Simulation summary

We ran DFT (r2SCAN) on RbK3Sb2O5 (Cm) and found that its Bader partial charge averaged over Rb sites is 0.83 e, its Bader partial charge averaged over K sites is 0.84 e, its Bader partial charge averaged over Sb sites is 1.68 e and its Bader partial charge averaged over O sites is -1.34 e. When AgGeO$_{5}$As (C2/c) is calculated with hybrid DFT (HSE06), the theoretical direct gap E$_{g}$^dir is 2.50 eV and the theoretical energy gap including spin-orbit interaction is 2.30 eV. We ran r2SCAN+U on U$_{2}$CeO$_{6}$ (Immm) and found that its atomic volume is 13.6 Å³ per atom. We ran DFT (r2SCAN) on ScMn2B4 (Immm) and found that its shortest B–B distance is 1.78 Å, its d$_{NN}$(Mn–B) is 2.17 Å and its d$_{NN}$(Sc–B) is 2.42 Å.